Simulation summary

We ran one-shot HSE06 on r²SCAN+rVV10 orbitals and geometries on a free-standing Hf<sub>0.5</sub>Zr<sub>0.5</sub>O<sub>2</sub> slab (parent phase: tetragonal P42/nmc, orientation: (110), cation layers: 2) (3.6 × 3.6 × 5.2 Å indexing cell, Hf,Zr alternating planes, laterally relaxed, areas of the bulk-cut cell, bare) (remark: not checked against measurements; the film left that phase as it relaxed, and what it became depends on the search; the k-mesh can miss a band edge) and found that its ionization energy averaged over both surfaces is 9.44 eV, its electron affinity referenced to the mean vacuum level of the two surfaces is 2.85 eV and its calculated E<sub>gap</sub> (counting any surface states) is 6.58 eV.